Computed values

With r2SCAN, we obtain for the bcc Mo(110) / AlAu2-terminated P21/m AuAl(101) junction (listed from the bottom up, matched at 13:3 surface cells, strained by up to 1.7%, each crystal's close-packed rows turned from the last one's by 6°) (remark: an idealized interface; a layer is distorted or partly rebuilt; a lower structure may exist) a bottom Mo net Bader charge per unit interface area of 0.2 e/nm² and a net Bader charge per unit area of the upper AuAl of -0.2 e/nm².